First-principles data

crystal & symmetry & system & functional & strain energy [meV per atom] & ⟨σ$_∥$⟩ (tension positive) [GPa] \\
\hline
Sn$_2$SiGeO$_8$ & No. 71 & -0.75% biaxial strain in the (001) plane & rigid-ion Morse (force field) & 2.499 & -5.232 \\
MoAlGe (molybdenum aluminum germanide) & No. 153 & +1.2% biaxial strain in the (0001) plane & CHGNet 0.3.0 (machine-learned potential) & 1.716 & 1.534 \\